First-principles data

At the GGA-PBEsol level, anatase TiO$_2$ co-doped with 1 Ba substituting for Ti and 2 interstitial H per 16 formula units (lowest arrangement found, stress-free, space group C2, the ideal anatase cell's axes a ≤ b, single domain at 0 K and fixed strain) (remark: the same calculation in r2SCAN+rVV10 missed its lab check) shows an average static permittivity ⟨ε$_s$⟩ of 39.9, a static κ along the a axis of 44.6, a static dielectric constant along b of 44.6 and a static dielectric tensor component ε$_{cc}$ of 30.6.
According to ωB97X-D3(BJ), gaseous VH (name: vanadium monohydride) has a V-H internuclear distance of 1.697 Å.
At the r²SCAN level, an O atom (bonded to 2 In, 1 Ga and 1 Zn; 3.20 Å from the defect) at an O vacancy (charge +2; the missing O was bonded to 2 In and 2 Zn; nearest metals Zn at 2.1 Å, In at 2.1 Å, In at 2.5 Å, Zn at 2.7 Å and Zn at 3.3 Å) in amorphous In-Ga-Zn oxide (In:Ga:Zn = 1:1:2) (remark: such values missed their lab check; a learned potential made the glass) shows a ¹⁷O NMR quadrupolar coupling parameter C_Q of 3.97 MHz and an EFG tensor asymmetry of 0.28.
According to r²SCAN, an In atom (bonded to 4 O and 1 H; to 5 O without the defect; 1.97 Å from the defect) at an O vacancy holding one H (charge +1; as H on metal; the missing O was bonded to 4 In; nearest metals In at 2.2 Å, In at 2.3 Å, In at 2.5 Å, In at 2.5 Å and Ga at 3.5 Å) in amorphous InGaZnO$_4$ with a low mass density of 5.53 g cm⁻³ (remark: such values missed their lab check, which had only other elements; a learned potential made the glass) has a ¹¹⁵In quadrupole coupling C_Q (eQV_zz/h) of 216 MHz and an EFG tensor asymmetry of 0.33.
At the RPBE on r²SCAN geometries level, Os on Cu's site at the top of the slip by 1/6[11-2] on (111) in Cu [Fm-3m] (remark: not checked against measurements) shows a segregation energy at the site closest to the fault plane (negative = bound) of 0.045 eV and a minimum segregation energy among sites near the fault, negative if attractive of -0.007 eV.
According to LAK on r²SCAN geometries, an H atom (neighbours Ga at 1.57 Å (which has 3 O), Zn at 1.77 Å (4 O); nearest O at 2.30 and 2.52 Å; H at 2.03 Å) at an O vacancy holding two H (charge 0; as two H on metals; the missing O was bonded to 3 Ga; nearest metals Ga at 1.8 Å, Ga at 2.0 Å, Ga at 2.4 Å, Ga at 2.8 Å and Zn at 3.2 Å) in non-crystalline In–Ga–Zn oxide with [In]:[Ga]:[Zn] = 1:4:1 (remark: such values missed their lab check, which had only other elements; a learned potential made the glass) has a ²H quadrupole coupling C_Q (eQV_zz/h) of 0.100 MHz and an EFG tensor asymmetry of 0.12.
At the r²SCAN+rVV10 level, the (31$\bar{4}$0) 180° domain wall in wurtzite AlN (an IDB* with a kink every 3½ cells, whose step moves those kinks, at -2% biaxial strain across the polar axis) (remark: not checked against measurements; small changes of the gap are unreliable) shows a calculated energy band gap (of a single domain, on the supercell's k-mesh) of 5.3 eV, a calculated energy band gap (with the walls, on the supercell's k-mesh) of 5.2 eV, a valence band maximum relative to that of a single domain of 0.06 eV and a ΔE$_{CBM}$ (vs. single domain) of -0.02 eV.
At the ωB97X-D3(BJ) level, gaseous SiHFBr2 (name: dibromofluorosilane) shows a θ(F–Si–H) of 109 °.